Simulation summary

PBE gives orthorhombic Nb$_{2}$CrN$_{3}$ [Immm] a cell parameter a of 3.075 Å, a lattice parameter b of 4.320 Å, a c-axis length of 9.233 Å, a calculated density of 7.579 g cm⁻³ and a mean nearest-neighbor separation of 2.122 Å. PBE gives rhombohedral LiNbS$_{3}$ [R3c] (+1% biaxial strain in the (0001) plane) a cell parameter a of 6.386 Å, a c-axis length of 16.88 Å, a calculated density of 3.277 g cm⁻³, a mean nearest-neighbor separation of 2.368 Å, a distance from sulfur to the closest atom in its first coordination shell of 2.318 Å and a distance from sulfur to the furthest atom in its first coordination sphere of 2.674 Å. PBEsol predicts that Na2VMoO4 [C2/m] (+3% biaxial strain in the (010) plane) (remark: doubtful) has a cell parameter a of 11.79 Å, a lattice parameter b of 2.834 Å, a c-axis length of 5.121 Å, a calculated density of 5.037 g cm⁻³, a mean nearest-neighbor separation of 2.132 Å and a distance from molybdenum to the closest atom in its first coordination shell of 2.108 Å. PBE gives orthorhombic ReMoO$_{6}$ [Cmmm] (+0.75% biaxial strain in the (100) plane) a cell parameter a of 7.376 Å, a lattice parameter b of 12.92 Å, a c-axis length of 7.646 Å, a calculated density of 5.172 g cm⁻³, a mean nearest-neighbor separation of 1.892 Å and a distance from molybdenum to the closest atom in its first coordination shell of 1.897 Å. PBEsol predicts that Al2GaInN4 [P4/mmm, no. 123] (at 4 GPa) has a cell parameter a of 3.023 Å, a c-axis length of 8.481 Å, a calculated density of 6.312 g cm⁻³, a mean nearest-neighbor separation of 2.030 Å, a distance from nitrogen to the closest atom in its first coordination shell of 1.993 Å and a distance from nitrogen to the furthest atom in its first coordination sphere of 2.247 Å. PBEsol predicts that rhombohedral Pb$_{2}$ZrTiO$_{6}$ [R3m] has a cell parameter a of 5.707 Å, a c-axis length of 14.17 Å, a calculated density of 8.097 g cm⁻³ and a mean nearest-neighbor separation of 2.057 Å. PBE predicts that monoclinic IrPt$_{3}$Ge$_{2}$Si$_{2}$ [Pm] has a cell parameter a of 5.643 Å, a lattice parameter b of 3.665 Å, a c-axis length of 6.112 Å, a calculated density of 12.86 g cm⁻³, a mean nearest-neighbor separation of 2.458 Å and a lattice angle β of the conventional cell of 90.22 °. r2SCAN predicts that tetragonal Cd$_{3}$SnS$_{2}$Te$_{2}$ [P4/mmm] has a cell parameter a of 4.135 Å, a c-axis length of 11.92 Å, a calculated density of 6.316 g cm⁻³, a mean nearest-neighbor separation of 2.855 Å, a distance from cadmium to the closest atom in its first coordination shell of 2.776 Å and a distance from cadmium to the furthest atom in its first coordination sphere of 3.183 Å.